Calculated properties

Task: estimate the DFT-HSE06 result for the (001) facet of intermetallic ScHfNi (space group Pnma) (11.4 Å film) (remark: doubtful: it includes the strain energy of another functional's geometry).
Answer: surface energy σ 1.9 J/m^2

Q: What does SOGGA give for a (110)-cut slab of rubidium manganese copper telluride Rb₂MnCu₂Te₄ (about 8 Å thick (on the ordered crystal's own axes), with S for the outermost Te)?
A: The largest local magnetic moment (spin contribution) is 3.021 μB.

Q: What does PBEsol+D3(BJ) give for the point defect Ge(Bi) (site 1 of 2) in BiAs₂S₄ (space group P1) (1 in 4) (remark: doubtful: it includes the strain energy of another functional's geometry)?
A: The substitution energy is 0.7 eV.

Task: estimate the DFT-r2SCAN result for the (110) surface of TaNbCrRu (space group P4mm) (10.9 Å film) (remark: doubtful: the cells may be in different spin or electronic states, so their differences needn't come from the stated change).
Answer: density of states N(E) averaged over approximately EF ± 0.2 eV 0.864 states/eV per atom